Calculated properties

r²SCAN+rVV10 gives Na4Ce3MnSe8 (space group R-3m) a minimum Mn–Se interatomic distance of 2.82 Å, a minimum Ce–Se interatomic distance of 2.91 Å and a minimum Na–Se interatomic distance of 2.99 Å.